Q: What does hybrid DFT (HSE06) give for P42/nmc tetragonal ZrO2 containing 3.12% tin on the metal sites (zero external stress, random alloy modelled by one Zr31SnO64 SQS) (remark: not checked against measurements)?
A: The mean optical permittivity is 4.72.

Task: estimate the r2SCAN+rVV10 result for monoclinic (P21/c) HfO2 with Ba on 6.25% of the cation sites and Mo on 6.25% of the cation sites (stress-free, one quasi-random Hf28Ba2Mo2O64 cell) (remark: not checked against measurements).
Answer: mean optical permittivity 4.73